Computed values

At the rev-vdW-DF2 level, adsorbed NH2 on the Hf/N-terminated (100) surface of HfN (1.03 nm² surface supercell) (remark: lies above a mixture of thinner and denser layers in rev-vdW-DF2; the program warned about an electronic state) shows a work function for an areal density of 3.9 adsorbates per nm² of 2.73 eV, an adsorbate Bader charge, averaged over the adlayer, at 3.9 adsorbates/nm² of -0.64 e, a work function for an areal density of 5.8 adsorbates per nm² of 2.73 eV and an adsorbate Bader charge, averaged over the adlayer, at 5.8 adsorbates/nm² of -0.63 e. According to r²SCAN+rVV10//rev-vdW-DF2, the reaction Al(CH3)2I* → Al(CH3)I* + CH3* on Mo(321) (remark: the same calculation in rev-vdW-DF2 missed its lab check; the saddle is mainly another motion than the bond's breaking; a reactant or product has no intact minimum; further bonds break past the saddle) has an activation energy from the adsorbed reactant of 0.06 eV and an ETS relative to the gas-phase reactant of -3.46 eV. According to CCSD(T)//ωB97X-D3(BJ), the gas-phase ion-pair formation e⁻ + SnH3(SH) → SnH3⁺ + SH⁻ + e⁻ (remark: not checked against measurements) has a thermochemical threshold at 0 K of 8.46 eV. At the r²SCAN molecular dynamics level, one impact of a neutral 5 eV H atom on Si(100)-(2×1), with one Br on each dimer atom (incident along the normal, aimed at a point 0.1 Å from the highest Si atom, on a line that passes 0.77 Å from Br 2.1 Å above the top and 0.10 Å from Si at the top, slab at 0 K, at the moment of the greatest force on the projectile) (remark: the total energy wasn't well conserved; one trajectory, not a mean) shows a kinetic energy (KE) of the impinging particle of 0.79 eV. At the r²SCAN+rVV10 level, polar orthorhombic (Pca21) HfO2 with Ba on 3.12% of the cation sites and compensating vacancies on 1.56% of the O sites ((111) thin film, in-plane biaxial strain +1%, one Hf31BaO63 quasirandom supercell, homogeneous ferroelectric switching along the Pbcm path in which O²⁻ penetrates the cation planes) shows a volume per cation at the transition state of 33.24 Å3 and a calculated electronic band gap (at the transition state) of 4.08 eV. At the r2SCAN level, an O atom (neighbours Zn at 1.93 Å (which has 3 O), Zn at 1.98 Å (4 O), Zn at 2.07 Å (5 O), In at 2.41 Å (6 O); 4.96 Å from the defect) at an O vacancy holding one H (charge 0; as H on metal; the missing O was bonded to 3 In and 1 Ga; nearest metals Ga at 1.9 Å, In at 2.6 Å, In at 2.6 Å, In at 3.2 Å and Ga at 3.2 Å) in InGaZnO4 (amorphous, low density, 5.53 g/cm³) (remark: a learned potential made the glass; this form is never the stable one in HSE06) shows a site-projected s spin magnetisation (PAW sphere) of 0.003 electrons and a p-projected spin density integrated over the atomic PAW sphere of 0.075 electrons. At the ωB97X-D3(BJ) level, gaseous YHCl2⁻ (doublet, anion of: dichlorohydridoyttrium) shows an internuclear separation R(Y–H) of 2.029 Å, a distance between the central Y atom and a coordinating Cl atom of 2.513 Å, a θ_Cl-Y-Cl of 115 deg, a min ∠Cl-Y-H of 110 deg and a θ_max(Cl–Y–H) of 111 deg. At the ωB97M-V//ωB97X-D3(BJ) level, gaseous SnMe2(OMe)2 (name: dimethoxodimethyltin) (remark: not checked against measurements) shows a vertical ionisation energy (VIE) of 9.53 eV, an adiabatic ionisation potential (AIP) of 8.70 eV, an adiabatic electron affinity of 0.16 eV and a vertical detachment energy of the anion of 1.96 eV. At the r²SCAN with HSE06 band edges level, interstitial C in ZrO2 in Pca21 (remark: a lower state may be missing) shows a max. stable charge state q of 4 e and a lowest stable charge state q of -2 e. At the rev-vdW-DF2 level, F adatom on Rh(111) precovered with 9.9 AlF per nm² (1.01 nm² surface supercell) (remark: the layer rearranges into a higher form than its reference, and a lower one may exist) shows a q_ads (Bader) of -0.66 e, an adsorption-induced work function change of 0.25 eV and a highest harmonic wavenumber of the adsorbate of 393 cm^-1. At the optB88-vdW//r²SCAN+rVV10 level, the reaction O-H* + Ru(tmm)(CO)3 → O-Ru(CO)3(tmm·H)* (Ru(tmm)(CO)3 = tricarbonyl(trimethylenemethane)ruthenium) at a full inhibitor layer of (3-aminopropyl)triethoxysilane (bound by APTES + H* → SiC7H18NO2* + C2H6O; 1.4 per nm²), less one molecule per cell, on a-SiO2 with a surface OH coverage of 4.1 per nm² (1.45 nm² surface unit cell) (remark: not checked against measurements; one patch of a glass that a learned potential made; the slab has a lower form) shows a final-state energy with products adsorbed, relative to reactants at infinite separation of -1.05 eV. According to HSE06+rVV10 on r²SCAN+rVV10 geometries, one gold atom on an unsupported, defect-free monolayer of 1T-HfSe2 (remark: not checked against measurements) has a ΔE‡ for passage through the sheet, relative to the landing site of 1.70 eV and a cross-layer diffusion barrier from the global-minimum site of 1.73 eV. At the ωB97M-V/C-PCM//B3LYP-D4 level, the aqueous cleavage of the Si-N bond of Si(OH)3-N(SiH3)2 (a cluster model of silicon nitride) by F⁻ with NH4⁺ (3 further explicit waters, etchant at 1 mol/L, its parts already together, associative path) (remark: this method missed its lab check; ωB97M-V's Si-N barriers are far below those from measured etch rates) shows a maximum Gibbs energy rise from the reactants or any minimum to a later transition state at 25 °C of 53.8 kJ mol⁻¹ and a log10 of the per-bond transition state theory rate in s⁻¹ at 25 °C with 1 M preformed etchant complex of 3.4. According to RPA+rSE@PBEsol//r²SCAN+rVV10, WF6 adsorbed on hydroxylated α-Al2O3(0001), with 15.3 bridging OH per nm² (coverage 0.73 per nm², intact) (remark: not checked against measurements; a bond of the surface opens) has an adsorption energy, negative when adsorption is favourable of -0.72 eV. According to r2SCAN, Si at the Σ11 (113)[1-10] symmetric tilt grain boundary in fcc Al (occupying Al lattice sites, 7.56 solutes per nm²) has a closest Si-Al approach of 2.58 Å, a d_min(Si-Si) of 2.82 Å and an expansion normal to the boundary relative to the clean boundary of -0.17 Å. According to PBEsol on HSE06 geometries, the model's 2 Ge atoms bonded to four Si in the Si0.75Ge0.25 in a stack of SiO2/relaxed Si0.75Ge0.25(001) (remark: atoms' shifts narrowly missed their lab check; one small model of the interface; the alloy is an ordered stand-in) has a mean initial-state Ge 2p core-level shift (CLS), referenced to the average BE inside the Si0.75Ge0.25 of -0.09 eV, an initial-state Ge 2p XPS shift (minimum, referenced to the average peak position inside the Si0.75Ge0.25) of -0.17 eV and a highest initial-state Ge 2p core-level shift with respect to the mean in the Si0.75Ge0.25 interior of -0.02 eV. According to HSE06, the O vacancy next to an In dopant on a Hf site in monoclinic hafnium oxide (charge 0, spin 1/2, on the O site with 3 Hf at a mean 2.08 Å, about C1 symmetry, nucleus: In with 5 O at 2.12 to 2.32 Å, part of the defect and with the most spin) (remark: this charge is never the stable one; the isotropic part lacks core polarization) has an isotropic hyperfine coupling constant a_iso for ¹¹⁵In of 2938 MHz and an anisotropic ¹¹⁵In hyperfine interaction constant b (A∥ = a + 2b) of 73.1 MHz. According to rev-vdW-DF2, scission of AlH2Cl* into AlHCl* and H* on γ-TiAl(110) terminated by Al (remark: this method puts whole depositions too far uphill; a bond is so stretched that an adsorbate may be little more than its pieces) has a surface reaction energy ΔE, each adsorbate in its own cell of -0.27 eV. According to rev-vdW-DF2, SiHCH2CHCH2 on Co/Si-terminated CoSi(100) has a r(Si–H) within the adsorbate of 1.74 Å. According to a collision-limit estimate on CCSD(T)//PBE0-D3(BJ) with Lindemann falloff, the gas-phase reaction Ru(dmbd)(CO)3 → Ru(dmbd)(CO)2 + CO (dmbd: 2,3-dimethylbutadiene) (remark: not checked against measurements) has a decadic logarithm of the maximum rate coefficient in s⁻¹ at 300 °C in 100 Pa of N2 of 3.4. At the TASK level, V_O–N complex near the a-Al2O3/a-InGaZnO4 interface (distance from interface 1 into the amorphous Al2O3: 1.2 Å) (remark: one site in one model; one charge is only metastable; the glass itself may hold the carrier; includes a wider rearrangement of the stack; the same calculation in HSE06 missed its lab check) shows a thermodynamic transition level ε(+1/0) relative to the valence band maximum of amorphous InGaZnO4 of -0.33 eV. At the PBEsol ΔSCF on r²SCAN geometries level, the O vacancy next to a F dopant on an O site in hafnium silicate in I41/amd (charge +1, atom: Si with 2 O at 1.65 Å and 1 F at 1.79 Å, 1.3 Å from the defect) (remark: such values missed their lab check; the frozen core may make Si's shifts 10 to 20% too large) shows a change in silicon 2p binding energy from its perfect-crystal value of 0.02 eV. According to rev-vdW-DF2 on r²SCAN+rVV10 geometries, the reaction Si-O + HF → Si-F + H-O of one molecule with one Si-O bond in OSG network (SiCOH) of composition Si22C22O33H66 with as many CH3 groups as silicon atoms (attack on Si bonded to 3 O and 1 C, cleaving one typical 1.63 Å bond to O that bridges 2 Si at 148°) (remark: barely checked against measurements; the glass is a bond-switching model; probably about 0.2 eV too low, to judge by coupled cluster on molecules; a higher saddle may lie on the way) has an ETS (vs. free gas + empty glass) of 0.85 eV and an activation energy relative to the molecule's lowest-energy state next to the bond of 1.18 eV. At the HSE06 on r²SCAN geometries level, a Ga atom (bonded to 4 O at 1.84 to 1.93 Å) in amorphous Ga-Zn oxide (Ga:Zn = 5:1) (defect-free, quenched sample 1) (remark: such values missed their lab check; a learned potential made the glass) shows a ⁷¹Ga NMR quadrupolar coupling parameter C_Q of 13.7 MHz.